First-principles data

Within r²SCAN, Sc₃As₂ (Pnma) is found to have a states at the Fermi level per eV per atom of its element (Sc 3d) of 0.92, a states at the Fermi level per eV per atom of its element (As 4s) of 0.005 and a states at the Fermi level per eV per atom of its element (As 4p) of 0.070.